TASK on r²SCAN+rVV10 geometries predicts that a ferroelectric o-phase (Pca21) ZrO2 (001) layer between two grounded W-terminated WN (0001) contacts (8 cation monolayers, single-domain state, abrupt contacts to NiAs-type WN strained onto the film, P defined relative to centrosymmetric cubic fluorite) (remark: not checked against measurements; the electrode is strained by up to 6.8%) has an out-of-plane E-field in the film (negative if depolarizing) of 1.3 MV/cm. r²SCAN+rVV10 predicts that an orthorhombic (Pca2_1) ZrO2(111) ferroelectric capacitor with Ru(0001) electrodes at zero bias (thickness 8 cation layers, hcp-Ru strained to the film's in-plane lattice, single domain, abrupt interfaces, cubic fluorite as the polarization reference) (remark: not checked against measurements) has an out-of-plane E-field in the film (negative if depolarizing) of 1.3 MV/cm. r²SCAN+rVV10 predicts that an orthorhombic (Pca2_1) Hf0.5Zr0.5O2(001) ferroelectric capacitor with Mo(110) electrodes at zero bias (8 cation planes thick, ordered alloy, bcc Mo strained to fit the film, abrupt single-domain model, polarization counted from cubic fluorite, with Mg in place of all the outermost cations and 1 O removed for each outermost cation at its top interface, polarized away from the top interface) (remark: not checked against measurements; the film became distorted at an interface) has an out-of-plane E-field in the film (negative if depolarizing) of -6.3 MV/cm. PBEsol on r²SCAN+rVV10 geometries predicts that a (001)-oriented ferroelectric PbZr0.5Ti0.5O3 film (P4mm) sandwiched between short-circuited nickel-terminated NiAl(001) electrodes (17 cation planes thick, ending in PbO, ordered alloy, CsCl-type NiAl strained to fit the film, abrupt single-domain model) (remark: not checked against measurements) has an out-of-plane E-field in the film (negative if depolarizing) of -2.0 MV/cm. PBEsol on r²SCAN+rVV10 geometries gives a shorted capacitor of polar (Pca21) Hf0.5Zr0.5O2 (001) between W(110) electrodes (8 cation planes thick, ordered alloy, bcc W strained to fit the film, abrupt single-domain model, polarization counted from cubic fluorite) (remark: not checked against measurements) an out-of-plane E-field in the film (negative if depolarizing) of 2.5 MV/cm. LDA on r²SCAN+rVV10 geometries gives a short-circuited metal-insulator-metal stack (metal: Mo(110), insulator: wurtzite Al0.67Sc0.33N(0001)) (8 cation planes thick, ordered alloy with zigzag chains of the rarer cation, bcc Mo strained to fit the film, abrupt single-domain model, with Al in place of all the outermost cations at its top interface, polarized away from the top interface) (remark: not checked against measurements) an out-of-plane E-field in the film (negative if depolarizing) of 2.6 MV/cm. RPBE on r²SCAN+rVV10 geometries gives a wurtzite ZnO(0001) film sandwiched between C-terminated TiC(111) electrodes under short-circuit conditions (single-domain film of 8 cation layers, sharp interfaces, rocksalt TiC electrodes strained to the film lattice) (remark: not checked against measurements; the electrode is strained by up to 5.7%; an electrode reconstructed; sensitive to the k-mesh; a band edge is near the Fermi level in r2SCAN+rVV10, so carriers may spill into the film) an out-of-plane E-field in the film (negative if depolarizing) of 4.5 MV/cm. r²SCAN+rVV10 gives a shorted capacitor of polar (Pca21) Hf0.5Zr0.5O2 (001) between Ta-ended TaN(111) electrodes (8 cation planes thick, ordered alloy, rock-salt TaN strained to fit the film, abrupt single-domain model, polarization counted from cubic fluorite, with 1/2 H added for each outermost cation at its top interface, polarized toward the top interface) (remark: not checked against measurements; an electrode reconstructed) an out-of-plane E-field in the film (negative if depolarizing) of -0.5 MV/cm. RPBE on r²SCAN+rVV10 geometries gives a shorted capacitor of polar (Pca21) Hf0.5Zr0.5O2 (001) between Ti-ended TiN(111) electrodes (8 cation planes thick, ordered alloy, rock-salt TiN strained to fit the film, abrupt single-domain model, polarization counted from cubic fluorite, with Ta in place of all the outermost cations and 1/2 O added for each outermost cation at its top interface, polarized away from the top interface) (remark: not checked against measurements; the film became distorted at an interface) an out-of-plane E-field in the film (negative if depolarizing) of -4.9 MV/cm. r²SCAN+rVV10 gives a short-circuited metal-ferroelectric-metal stack of orthorhombic Pca2_1 ZrO2(001) with SrO-terminated SrVO3(001) on both sides (8 cation planes, Pm-3m perovskite SrVO3 strained to fit the film, abrupt monodomain, fluorite (cubic) polarization reference) (remark: not checked against measurements; the electrode is strained by up to 6.3%; sensitive to spin) an out-of-plane E-field in the film (negative if depolarizing) of 3.3 MV/cm. r²SCAN+rVV10 predicts that a wurtzite Al0.86Sc0.14N(0001) film sandwiched between V-terminated VN(111) electrodes under short-circuit conditions (8-cation-plane alloy slab with ordered zigzag chains of the minor cation, VN in the NaCl structure epitaxially strained to the slab, atomically abrupt contacts, no domain walls) (remark: not checked against measurements) has an out-of-plane E-field in the film (negative if depolarizing) of 5.5 MV/cm. r²SCAN+rVV10 predicts that a ferroelectric o-phase (Pca21) Hf0.5Zr0.5O2 (001) layer between two grounded O-terminated RuO2 (100) contacts (8 cation planes thick, ordered alloy, rutile RuO2 strained to fit the film, abrupt single-domain model, polarization counted from cubic fluorite, with 1/2 O removed and 1/2 F added for each outermost cation at its top interface, polarized toward the top interface) (remark: not checked against measurements; an electrode reconstructed) has an out-of-plane E-field in the film (negative if depolarizing) of -7.9 MV/cm. RPBE on r²SCAN+rVV10 geometries gives an orthorhombic (Pca2_1) Hf0.5Zr0.5O2(001) ferroelectric capacitor with V(110) electrodes at zero bias (8 cation layers thick, ordered alloy, bcc V strained to match the film, abrupt interfaces, single domain, polarization referenced to cubic fluorite) (remark: not checked against measurements) an out-of-plane E-field in the film (negative if depolarizing) of -2.2 MV/cm. RPBE on r²SCAN+rVV10 geometries predicts that a shorted Hf0.5Zr0.5O2-based FeCAP (Pca21 phase, (111) orientation) with Rh(111) electrodes (6 cation planes thick, ordered alloy, fcc Rh strained to fit the film, abrupt single-domain model, polarization counted from cubic fluorite, with 1 O added for each outermost cation at its top interface, polarized away from the top interface) (remark: not checked against measurements) has an out-of-plane E-field in the film (negative if depolarizing) of -3.8 MV/cm. r²SCAN+rVV10 predicts that a T-phase (P4mm) PbZr0.5Ti0.5O3 (001) layer between two grounded Pt (001) contacts (16 cation planes thick, ending in (Zr,Ti)O2 below and PbO above, ordered alloy, fcc Pt strained to fit the film, abrupt single-domain model, polarized toward the top interface) (remark: not checked against measurements) has an out-of-plane E-field in the film (negative if depolarizing) of -0.7 MV/cm. RPBE on r²SCAN+rVV10 geometries gives a short-circuited metal-insulator-metal stack (metal: Al(111), insulator: wurtzite AlN(0001)) (12-cation-layer film, fcc Al electrodes strained to the film's lattice, monodomain, sharp interfaces) (remark: not checked against measurements; an electrode reconstructed) an out-of-plane E-field in the film (negative if depolarizing) of 0.4 MV/cm.